crystal; system; functional; remark; result
formation of Ni(SiClF₂)Cl from NiCl₂ and SiF₂ via gas-phase insertion; -; transition-state theory with Eckart tunneling on PW6B95-D3(BJ)//ωB97X-D3(BJ); "the same calculation in ωB97M-V missed its lab check on rates; in ωB97M-V at 300 °C it's limited by collisions, so only an upper bound; needs a change of spin, so may be far slower; overstated, as the saddle lies below the reactants; may be far slower at low pressure"; "decadic logarithm of the infinite-pressure rate coefficient in cm³ s⁻¹ molecule⁻¹ for the triplet route at 100 °C -9.5; decadic logarithm of the infinite-pressure rate coefficient in cm³ s⁻¹ molecule⁻¹ for the triplet route at 200 °C -9.4; decadic logarithm of the infinite-pressure rate coefficient in cm³ s⁻¹ molecule⁻¹ for the triplet route at 300 °C -9.4; decadic logarithm of the infinite-pressure rate coefficient in cm³ s⁻¹ molecule⁻¹ for the triplet route at 400 °C -9.3"
homogeneous gas reaction Ti(CH₃)Cl₃ + CH₃ → Ti(CH₂)Cl₃ + CH₄ (abstraction route); -; transition-state theory with Eckart tunneling on PBE0-D3(BJ)//ωB97X-D3(BJ); not checked against measurements; "log10 of the high-pressure-limit rate constant (cm³ molecule⁻¹ s⁻¹) at 100 °C -15.1; log10 of the high-pressure-limit rate constant (cm³ molecule⁻¹ s⁻¹) at 200 °C -14.7; log10 of the high-pressure-limit rate constant (cm³ molecule⁻¹ s⁻¹) at 300 °C -14.5; log10 of the high-pressure-limit rate constant (cm³ molecule⁻¹ s⁻¹) at 400 °C -14.2"
reaction of BI₂CH₃ with HI to form BI₃ and CH₄ in the gas phase; -; transition-state theory with Eckart tunneling on r²SCAN-D4//ωB97X-D3(BJ); the same calculation in ωB97M-V missed its lab check on rates; "log10 of the high-pressure-limit rate constant (cm³ molecule⁻¹ s⁻¹) at 100 °C -28.7; log10 of the high-pressure-limit rate constant (cm³ molecule⁻¹ s⁻¹) at 200 °C -25.7; log10 of the high-pressure-limit rate constant (cm³ molecule⁻¹ s⁻¹) at 300 °C -23.6; log10 of the high-pressure-limit rate constant (cm³ molecule⁻¹ s⁻¹) at 400 °C -22.2"
vapor-phase ligand metathesis of GaF₃ with SiCl(CH₃)₃ giving GaClF₂ and SiF(CH₃)₃; -; transition-state theory with Eckart tunneling on PW6B95-D3(BJ)//ωB97X-D3(BJ); "not checked against measurements; overstated, as the saddle lies below the reactants"; "log10 of the high-pressure-limit rate constant (cm³ molecule⁻¹ s⁻¹) at 100 °C -10.5; log10 of the high-pressure-limit rate constant (cm³ molecule⁻¹ s⁻¹) at 200 °C -11.3; log10 of the high-pressure-limit rate constant (cm³ molecule⁻¹ s⁻¹) at 300 °C -11.9; log10 of the high-pressure-limit rate constant (cm³ molecule⁻¹ s⁻¹) at 400 °C -12.2"
gas-phase reaction MoO2Br2 + Si(NH2)(OSiH3)3 → MoO(OSi(OSiH3)3)(NH2)Br2; "second reactant: a molecular model of an amino group on oxide; surface modeled: silicon oxynitride"; transition-state theory with Eckart tunneling on PW6B95-D3(BJ)//ωB97X-D3(BJ); "not checked against measurements; another of the model's groups binds in the highest saddle, which may lie too low"; "log10 of the high-pressure-limit rate constant (cm³ molecule⁻¹ s⁻¹) at 100 °C -18.7; log10 of the high-pressure-limit rate constant (cm³ molecule⁻¹ s⁻¹) at 200 °C -18.7; log10 of the high-pressure-limit rate constant (cm³ molecule⁻¹ s⁻¹) at 300 °C -18.6; log10 of the high-pressure-limit rate constant (cm³ molecule⁻¹ s⁻¹) at 400 °C -18.6"
vapor-phase ligand metathesis of SnH₃(CH₃) with SiH₄ giving SnH₄ and SiH₃CH₃; -; transition-state theory with Eckart tunneling on CCSD(T)//ωB97X-D3(BJ); "not checked against measurements; its basis overbinds saddles with such heavy atoms, so the barrier is probably too low"; "log10 of the high-pressure-limit rate constant (cm³ molecule⁻¹ s⁻¹) at 100 °C -52.1; log10 of the high-pressure-limit rate constant (cm³ molecule⁻¹ s⁻¹) at 200 °C -43.8; log10 of the high-pressure-limit rate constant (cm³ molecule⁻¹ s⁻¹) at 300 °C -38.3; log10 of the high-pressure-limit rate constant (cm³ molecule⁻¹ s⁻¹) at 400 °C -34.5"
gas-phase CH₃OH activation by MoI₄ through oxidative addition to yield MoH(CH₃O)I₄; -; transition-state theory with Eckart tunneling on r²SCAN-D4//ωB97X-D3(BJ); "the same calculation in ωB97M-V missed its lab check on rates; spin-contaminated; needs a change of spin, so may be far slower; may be far slower at low pressure; a path in another spin may be far faster"; "log10 of the high-pressure-limit rate constant (cm³ molecule⁻¹ s⁻¹) for the singlet pathway at 100 °C -35.7; log10 of the high-pressure-limit rate constant (cm³ molecule⁻¹ s⁻¹) for the singlet pathway at 200 °C -31.1; log10 of the high-pressure-limit rate constant (cm³ molecule⁻¹ s⁻¹) for the singlet pathway at 300 °C -27.9; log10 of the high-pressure-limit rate constant (cm³ molecule⁻¹ s⁻¹) for the singlet pathway at 400 °C -25.7"
gas-phase SiH₂Cl₂ activation by Ru(CH₂CHCH₂)₂ through oxidative addition to yield Ru(CH₂CHCH₂)₂(SiH₂Cl)Cl; -; transition-state theory with Eckart tunneling on PW6B95-D3(BJ)//ωB97X-D3(BJ); "the same calculation in ωB97M-V missed its lab check on rates; overstated, as the saddle lies below the reactants; may be far slower at low pressure"; "log10 of the high-pressure-limit rate constant (cm³ molecule⁻¹ s⁻¹) at 100 °C -9.8; log10 of the high-pressure-limit rate constant (cm³ molecule⁻¹ s⁻¹) at 200 °C -10.9; log10 of the high-pressure-limit rate constant (cm³ molecule⁻¹ s⁻¹) at 300 °C -11.7; log10 of the high-pressure-limit rate constant (cm³ molecule⁻¹ s⁻¹) at 400 °C -12.3"